{"formula": "tetragonal Si₂CGe", "sg": "P-4m2", "case": "7.5 GPa", "xc": "DFT-HSE06", "N(E) within ~0.2 eV of E_F [states/eV per atom]": 0.109}
{"formula": "hexagonal TaS", "sg": "P6₃/mmc", "xc": "DFT (LDA)", "N(E) within ~0.4 eV of E_F [states/eV per atom]": 0.545}
{"formula": "orthorhombic Cr₂InB₂", "sg": "Cmmm", "xc": "DFT-HSE06", "remark": "without LO-TO splitting", "highest phonon wavenumber at q = 0 (without LO–TO splitting) [cm-1]": 888}
{"formula": "orthorhombic Ta₄Nb₄MnFe", "sg": "Cmmm", "case": "uniaxial [010] strain of +2.4%", "xc": "DFT-HSE06", "N(E) within ~0.2 eV of E_F [states/eV per atom]": 0.553, "uniaxial stress (+ tensile, − compressive) [GPa]": 4.819}
{"formula": "Sc3VO4Br4", "sg": "Fmm2", "xc": "r2SCAN+D3(BJ)", "atomic volume [Å3/atom]": 19.6}
{"formula": "Ta7WN8", "sg": "P-3m1", "xc": "optB88-vdW", "N(E) within ~0.4 eV of E_F [states/eV per atom]": 0.311}
{"formula": "trigonal NbWSe₃Te", "sg": "P3m1", "xc": "DFT (LDA)", "E_f [eV per atom]": -0.58}
{"formula": "tetragonal RbLiHgTe₂", "sg": "I-4m2", "xc": "DFT-r2SCAN", "CBM effective mass [mₑ]": 0.14}
{"formula": "RbIF", "sg": "I4/mmm", "case": "on the lattice of CsIF", "xc": "DFT (LDA)", "theoretical smallest valence-to-conduction band gap at the same k-point [eV]": 1.607}
{"formula": "hexagonal TaNi₅", "sg": "P-62m", "case": "uniaxial [0001] strain of -4.5%", "xc": "MACE-MPA-0 (machine-learned potential)", "lowest optical-branch frequency at the BZ center (negative for an imaginary mode) [cm-1]": 138.1}
{"formula": "cubic KPN₂", "sg": "Fd-3m", "xc": "DFT-HSE06", "ρ [g/cm3]": 3.194, "avg. NN distance r_NN [angstrom]": 1.973, "cell parameter a [angstrom]": 7.417, "average K-site bond length (20 nearest neighbors) [angstrom]": 3.130}
{"formula": "tetragonal Zr₂TiRh₃", "sg": "P4/mmm", "xc": "HISS", "N(E) within ~0.2 eV of E_F [states/eV per atom]": 0.709}
{"formula": "rhombohedral CuCrSe₂", "sg": "R3m", "case": "15 GPa", "experiment": "CuCrSe2 (R3m) at ambient pressure: a = 3.669, c = 19.4 Å", "xc": "DFT-r2SCAN", "cell parameter a [angstrom]": 3.523, "c lattice constant [angstrom]": 18.63, "ρ [g/cm3]": 6.805, "avg. NN distance r_NN [angstrom]": 2.304, "shortest center-to-vertex distance in the Cr coordination polyhedron [angstrom]": 2.418, "first-shell Cr bond distance (max.) [angstrom]": 2.682}
{"formula": "Ba2Cu2HfSe4S", "sg": "Cm", "xc": "DFT-PBEsol", "E_f [eV per atom]": -1.34}
{"formula": "trigonal Pb₃STe₂", "sg": "P-3m1", "xc": "optB88-vdW", "theoretical band gap [eV]": 0.64}
{"formula": "hexagonal SrCuGe", "sg": "P6₃/mmc", "xc": "BEEF-vdW", "lowest optical-branch frequency at the BZ center (negative for an imaginary mode) [cm-1]": 66.63}
{"formula": "orthorhombic Sc₂GaN₃", "sg": "Immm", "case": "under biaxial strain of -1.2% in the (001) plane", "xc": "B3LYP", "theoretical smallest valence-to-conduction band gap at the same k-point [eV]": 3.111}
{"formula": "trigonal BaOs₂O₆", "sg": "P-31m", "xc": "optB86b-vdW", "N(E) within ~0.2 eV of E_F [states/eV per atom]": 0.565}
{"formula": "hexagonal AuCu₆Si", "sg": "P-6m2", "xc": "PET-MAD-S 1.6 (machine-learned potential)", "elastic constant C44 [GPa]": 46.00, "Poisson's ratio from the Hill-averaged bulk and shear moduli": 0.341, "isotropic aggregate V_P [km/s]": 4.634, "polycrystalline transverse sound velocity [km/s]": 2.276, "Debye temperature from elastic constants [K]": 328.9}
{"formula": "L12 MnPd3", "sg": "Pm-3m", "xc": "DFT-HSE06", "E_f [eV per atom]": -0.52}
{"formula": "SrPt3Ga2", "sg": "P6/mmm", "xc": "PET-MAD-S 1.6 (machine-learned potential)", "lowest optical-branch frequency at the BZ center (negative for an imaginary mode) [cm-1]": 69.32}
{"formula": "cubic IrGe", "sg": "P2₁3", "xc": "DFT-HSE06", "N(E) within ~0.2 eV of E_F [states/eV per atom]": 0.113, "G_VRH [GPa]": 63.20, "E_VRH [GPa]": 174.2, "elastic constant C11 [GPa]": 327.8, "elastic constant C12 [GPa]": 194.4, "elastic constant C44 [GPa]": 60.96}
{"formula": "trigonal Ru₃Ir₂Ag", "sg": "P3m1", "xc": "r2SCAN+rVV10", "E_f [eV per atom]": 0.15}
{"formula": "rhombohedral NaSbSe₂", "sg": "R3m", "xc": "PET-OMAD-S (machine-learned potential)", "atomic volume [Å3/atom]": 25.8}